First-principles data

CuAgBr2 (P-4m2)
functional: r²SCAN+D4
remark: doubtful: the cell and its end members may not have kept one structure
energy of mixing from AgBr and CuBr in the F-43m structure: 4.713 meV/atom